Computed values

La4AsP2Te [P2/m] was studied in r²SCAN+rVV10, where its mean La Bader volume equals 23.0 Å^3, its mean As Bader volume equals 36.6 Å^3, its mean P Bader volume equals 33.5 Å^3 and its mean Te Bader volume equals 40.1 Å^3.